{"formula": "amorphous SiO2 with 4.1 OH per nm²", "case": "reaction O-[C2H6ClSi]* + MoCl5 → O-MoCl4* + [C2H6ClSi]Cl at a full inhibitor layer of dichlorodimethylsilane (bound by SiMe2Cl2 + H* → SiC2H6Cl* + HCl; 2.8 per nm²), less one molecule per cell,, 1.45 nm² cell", "xc": "r²SCAN+rVV10", "remark": "not checked against measurements; from a constrained structure, not a true saddle; one patch of a glass that a learned potential made; the slab has a lower form; the true top may be higher", "transition-state energy (relative to the separated reactants) [eV]": 0.59, "activation barrier (from the adsorbed state) [eV]": 1.26}